DFT results

otherwise bare Si(001)-(2×1), reaction SnH2* → SnH* + H* (decomposition of an adsorbed fragment; the group's H moves to a surface Si atom that is bonded to its site) bridging neighbouring atoms of two dimers in one row (Si and Si), periodic surface cell, 2.36 nm² by r2SCAN+rVV10 (remark: a state with two lone dangling bonds may have a lower, spin-polarized form) -> H-Si bond length of the newly formed bond in the product 1.50 Å